Calculated properties

1. Zn_Hf point defect close to the interface of amorphous HfO2 on amorphous InGaZn4O7, 5-coordinated site (all O) in amorphous HfO2, 1.0 Å away from interface 1: DFT-HSE06 (remark: one site in one model; the glass itself may hold the carrier; this method missed its lab check) (0/-2) charge transition level above the a-InGaZn4O7 VBM 1.67 eV, thermodynamic transition level (0/-2), energy below the conduction band minimum of amorphous InGaZn4O7 0.80 eV, (0/-2) charge transition level above the a-HfO2 VBM 1.40 eV, thermodynamic transition level (0/-2), energy below the conduction band minimum of amorphous HfO2 4.15 eV
2. alpha-quartz SiO2 (P3221), interstitial Li, charge 0, spin 1/2, about C1 symmetry, nucleus: Li with 4 O at 1.82 to 2.03 Å and 1 Si at 2.58 Å, part of the defect, 2.68 Å from the atom with the most spin: DD-PBE0 on HSE06 geometries (remark: this charge is never the stable one; its structure isn't quite that of the measured centre) a_iso(⁷Li) 2.22 MHz, lithium-7 axial hyperfine parameter (A∥ − a_iso)/2 0.88 MHz, quadrupole coupling constant χ(⁷Li) -0.12 MHz, net unpaired spin inside the atomic Voronoi polyhedron 0.005 electrons
3. amorphous In-Ga-Zn oxide (In:Ga:Zn = 3:1:1), O atom (bonded to 2 In and 1 Ga at 1.80 to 2.12 Å), defect-free, quenched sample 1: DFT-r2SCAN (remark: such values missed their lab check; a learned potential made the glass) nuclear quadrupole coupling constant C_Q of ¹⁷O 5.30 MHz, η (EFG) 0.57
4. interstitial H near the interface of amorphous SiO2 on amorphous InGaZnO4 (model 2), on the a-SiO2 side, 4.0 Å from interface 2, bonds: 1 O at charge +1, 1 Si at charge -1: TASK (remark: one site in one model; its depth differs with its charge; the same calculation in HSE06 missed its lab check) U_eff (q = 0) -2.84 eV
5. gaseous Pt(CO)3(PEt3): PBE0-D3(BJ) electric dipole moment 5.26 D, highest occupied molecular orbital (HOMO) energy -6.14 eV, theoretical HOMO/LUMO gap, ΔEH-L 5.71 eV, ZPVE 589.8 kJ/mol, entropy at 298 K and standard pressure 601 J/(mol K), harmonic wavenumber of the most intense infrared absorption 2089 1/cm
6. a 3-atom Cu cluster on bare GaN(10-10), lowest heaped or upright form: r2SCAN+rVV10 min. d(Cu–Cu), intracluster 2.28 angstrom, shortest bond length to surface N 1.87 angstrom, Q_Bader of the cluster 0.41 e, total Hirshfeld spin moment of the cluster 0.3 Bohr magnetons, metal–support adhesion energy of the whole cluster, with the free cluster held in its adsorbed shape (positive if bound) 4.23 eV
7. amorphous In-Ga-Zn-O (In:Ga:Zn = 4:2:3), interstitial H (charge -1; with two electrons trapped on metals): DFT-r2SCAN (remark: not checked against measurements; a learned potential made the glass; without the cell's charged background, about 0.2 eV higher per unit of positive charge; with the core hole its sign may differ; most sites may ionize in a larger cell; some sites include a lasting rearrangement of the glass; most sites are probably less stable than at charge +1) initial-state O 1s core-level shift (CLS) in binding energy versus the same atoms in the pristine host, averaged first over non-OH O within a 4 Å radius of the defect and then over 23 defect sites -0.08 eV, initial-state ΔEB(O 1s) (mean for non-hydroxyl O within 4 Å of the defect, referenced to the same atoms in the defect-free cell, lowest of 23 sites) -0.22 eV, highest of 23 per-site averages of the initial-state O 1s XPS binding energy shift for non-hydroxyl oxygen within 4 Å of the defect, with respect to the same atoms in its absence 0.13 eV
8. oxygen vacancy (V_O) in low-density amorphous InGaZnO4 (ρ = 5.24 g/cm³), model 1 (168 atoms/cell): HISS + transition-state theory with r2SCAN prefactors (remark: a learned potential made the glass; not checked against measurements; corrected for the glass's own relaxation) log10 diffusion coefficient (cm²/s) of the defect with charge +2 at T = 100 °C -22.7, log10 diffusion coefficient (cm²/s) of the defect with charge +2 at T = 200 °C -18.3, log10 diffusion coefficient (cm²/s) of the defect with charge +2 at T = 300 °C -15.4, log10 diffusion coefficient (cm²/s) of the defect with charge +2 at T = 400 °C -13.4
9. amorphous In-Ga-Zn-O (In:Ga:Zn = 10:1:1), O atom (bonded to 3 In and 1 Zn; 3.66 Å from the defect) at interstitial H (charge +1; as a hydroxyl; nearest metals In at 2.6 Å, In at 2.6 Å, Ga at 2.7 Å, In at 3.1 Å and Zn at 3.2 Å): LAK on r2SCAN geometries (remark: such values missed their lab check; a learned potential made the glass; the sign means little, as η is near 1) nuclear quadrupole coupling constant C_Q of ¹⁷O -1.74 MHz
10. surface-fluorinated monoclinic ZrO2(-111) (F coverage: 18.0 atoms/nm²), reaction Zr* + 4 F* + 3 HI(g) → Zr vacancy + ZrFI3(g) + 3 HF(g) at a top Zr atom (originally bonded to already come out onto the surface, 6.4 Å from its site, and has 6 F), 1.33 nm² supercell with the surface rebuilt: rev-vdW-DF2//r2SCAN+rVV10 (remark: r2SCAN+rVV10 missed its lab check on which materials etch; the surface has many rebuilt forms, and lower ones may exist; the surface is metastable, as it has a lower form) net reaction energy per atom removed 3.05 eV
11. the aqueous reaction Si(CH3)(NH2)2(NHSiH3) + HF → SiF(CH3)(NH2)2 + SiH3(NH2), undissociated molecules at 1 mol/L in pure water, no explicit solvent: ωB97M-V/C-PCM//B3LYP-D4 (remark: checked against only a few measurements) ΔrG(25 °C) -87.7 kJ/mol
12. amorphous In-Ga-Zn-O (In:Ga:Zn = 2:1:3), In atom (neighbours O at 2.11, 2.12, 2.13, 2.13, 2.33 and 2.35 Å; nearest metal Ga at 3.06 Å; 3.94 Å from the defect) at interstitial H (charge 0; as H on metal; nearest metals Zn at 1.6 Å, Zn at 1.7 Å, Zn at 1.9 Å, Zn at 3.2 Å and Zn at 3.2 Å): HSE06 on r2SCAN geometries (remark: a learned potential made the glass; the structure isn't a minimum in HSE06; this method's Ga and In couplings were 30 to 70% too small in two measured radicals; the isotropic part lacks core polarization; this form is never the stable one in HSE06) isotropic ¹¹⁵In HFCC -96.0 MHz, smallest-magnitude eigenvalue of the In-115 hyperfine matrix -87.0 MHz, ¹¹⁵In A-tensor principal value (middle by absolute value) -99.0 MHz, ¹¹⁵In hyperfine interaction along the principal axis of strongest coupling -101 MHz
13. zinc-blende AlAs (F-43m), V on Al's site, neutral, 2 unpaired electrons: r2SCAN + T-matrix and Boltzmann transport (remark: this method missed its lab check; leaves out scattering by the defect's spin or reorientation) defect density required to reduce the lattice thermal conductivity by 10% at 300 K 1e+19 cm^-3, defect density required to reduce the lattice thermal conductivity by 50% at 300 K 1.5e+20 cm^-3
14. a-Al2O3 with a surface OH coverage of 7.2 per nm², reaction O-H* + Mo(PhEt)2 → O-Mo(PhEt)(PhEt·H)* (Mo(PhEt)2 = bis(ethylbenzene)molybdenum) at a full inhibitor layer of (dimethylamino)trimethylsilane (bound by SiMe3(NMe2) + H* → SiC3H9* + C2H7N; 2.7 per nm²), simulation cell cross-section 1.11 nm²: rev-vdW-DF2//r2SCAN+rVV10 (remark: not checked against measurements; a spectator ligand has slipped on or left its metal; one patch of a glass that a learned potential made; the slab has a lower form) transition-state energy relative to the separated reactants 3.53 eV, ETS(inhibited) − ETS(uninhibited), each at its best site 3.07 eV, reaction energy from the separated reactants to the adsorbed products 2.48 eV
15. the gas-phase insertion HfI4 + SiH2 → Hf(SiH2I)I3: r2SCAN-D4//ωB97X-D3(BJ) (remark: the same calculation in ωB97M-V missed its lab check on transition metals' reaction enthalpies; the bond is only partly broken in the product) ΔrH(298 K) -160.4 kJ/mol
16. Mo(110) clean surface, reaction NMe2* + H* → HNMe2 (ligand's removal by adsorbed hydrogen; following HNMe2 → NMe2* + H*), periodic surface cell, 1.12 nm²: RPBE//r2SCAN+rVV10 (remark: not checked against measurements) reaction energy with products at infinite separation 0.98 eV